the aqueous conversion of [Hf(C4H5NO4)(OH)2(H2O)3] (square antiprismatic, singlet, ligand bound by 1 amine N and 2 carboxyl O) to [Hf(C4H5NO4)(OH)2(H2O)2] (pentagonal bipyramidal, singlet, ligand bound by 1 amine N and 2 carboxyl O) (balanced by liquid water; ligand, in any protonation state: iminodiacetate) was studied in ωB97M-V/SMD//B3LYP-D4 with 12 explicit outer waters and a learned potential's vibrations (remark: not checked against measurements; unsure by about 10 kJ/mol), where its ΔG°(25 °C) equals 9.0 kJ/mol.
Os dissolved in molybdenum monocarbide (space group P$\bar{6}$m2) (rich limits set by the pure elements or spontaneous vacancies, ignoring other compounds) was studied in PBEsol on r2SCAN geometries (remark: not checked against measurements), where its Mo-rich equilibrium activation enthalpy of interstitial diffusion, with its most stable site as the zero of energy equals 10.64 eV and its C-rich equilibrium activation enthalpy of interstitial diffusion, with its most stable site as the zero of energy equals 11.09 eV.
Within r2SCAN+rVV10, the reaction H2S → SH* + H* (dissociative adsorption) on clean (110) surface of InAs (1.57 nm² cell) (remark: not checked against measurements) is found to have an adsorption energy before reaction (negative if bound) of -0.79 eV, an overall reaction energy, from the separated reactants to the product of 0.05 eV and an energy change from the separated reactants to the product, at the best site located of -0.83 eV.
Within PW6B95-D3(BJ)//ωB97X-D3(BJ), the vapor-phase ligand metathesis of HfH$_{2}$F$_{2}$ with BH$_{3}$ giving HfH$_{3}$F and BH$_{2}$F (remark: not checked against measurements) is found to have a Δ$_{r}$H(298 K) of 89.6 kJ/mol.